First-principles data

GaLi<sub>4</sub>O<sub>6</sub>Sb (space group C2)
functional: at 0 K, r²SCAN
largest clamped electro-optic coefficient: 0.29 pm/V
highest ratio of constant-strain n³r to relative permittivity along the field: 0.11 pm/V
clamped Pockels figure of merit n³r maximised over direction: 1.7 pm/V

wurtzite-stannite CdCu<sub>2</sub>GeS<sub>4</sub> (space group Pmn2<sub>1</sub>)
functional: at 0 K, r²SCAN+rVV10
largest clamped electro-optic coefficient: 2.75 pm/V
clamped Pockels figure of merit n³r maximised over direction: 63.3 pm/V
highest ratio of constant-strain n³r to relative permittivity along the field: 6.02 pm/V

BeCaO<sub>2</sub> (space group P3<sub>1</sub>21)
functional: at 0 K, r²SCAN
largest clamped electro-optic coefficient: 1.41 pm/V
highest ratio of constant-strain n³r to relative permittivity along the field: 0.82 pm/V
clamped Pockels figure of merit n³r maximised over direction: 8.09 pm/V

Ag2MgSiTe4 (space group I-42m, No. 121)
functional: at 0 K, r²SCAN+rVV10
largest clamped electro-optic coefficient: 5.83 pm/V
maximum n³r (clamped): 131.1 pm/V
n³r^S/ε in the optimum orientation (ε ∥ applied field): 13.32 pm/V

Mg2HgS3 (space group Fdd2)
functional: at 0 K, r²SCAN
largest clamped electro-optic coefficient: 5.50 pm/V
highest ratio of constant-strain n³r to relative permittivity along the field: 6.12 pm/V
clamped Pockels figure of merit n³r maximised over direction: 59.5 pm/V

K<sub>3</sub>O<sub>14</sub>V<sub>5</sub> (space group P31m)
functional: at 0 K, r²SCAN+rVV10
largest clamped electro-optic coefficient: 15.47 pm/V
clamped Pockels figure of merit n³r maximised over direction: 122.1 pm/V
highest ratio of constant-strain n³r to relative permittivity along the field: 8.77 pm/V

BrHSSr (space group P6<sub>3</sub>mc)
functional: at 0 K, r²SCAN+rVV10
largest clamped electro-optic coefficient: 1.94 pm/V
maximum n³r (clamped): 10.2 pm/V
n³r^S/ε in the optimum orientation (ε ∥ applied field): 1.39 pm/V

Ba2TiOF6 (space group Cc)
functional: at 0 K, r²SCAN
largest clamped electro-optic coefficient: 24.13 pm/V
highest ratio of constant-strain n³r to relative permittivity along the field: 10.01 pm/V
clamped Pockels figure of merit n³r maximised over direction: 129.9 pm/V

Al<sub>7</sub>GaN<sub>8</sub> (space group Cm)
functional: at 0 K, r²SCAN
largest clamped electro-optic coefficient: 2.07 pm/V
highest ratio of constant-strain n³r to relative permittivity along the field: 2.11 pm/V
clamped Pockels figure of merit n³r maximised over direction: 19.5 pm/V

langbeinite-type Be<sub>3</sub>Ca<sub>2</sub>Cs<sub>2</sub>F<sub>12</sub>
functional: at 0 K, r²SCAN
largest clamped electro-optic coefficient: 0.59 pm/V
highest ratio of constant-strain n³r to relative permittivity along the field: 0.27 pm/V
clamped Pockels figure of merit n³r maximised over direction: 1.67 pm/V

AgAsO<sub>2</sub> (space group Pna2<sub>1</sub>)
functional: at 0 K, r²SCAN
largest clamped electro-optic coefficient: 8.75 pm/V
maximum n³r (clamped): 89.5 pm/V
n³r^S/ε in the optimum orientation (ε ∥ applied field): 5.35 pm/V

LiO<sub>21</sub>Ra<sub>3</sub>Ta<sub>3</sub>Zr<sub>5</sub> (space group Cmc2<sub>1</sub>)
functional: at 0 K, r²SCAN
largest clamped electro-optic coefficient: 2.18 pm/V
highest ratio of constant-strain n³r to relative permittivity along the field: 0.57 pm/V
clamped Pockels figure of merit n³r maximised over direction: 19.4 pm/V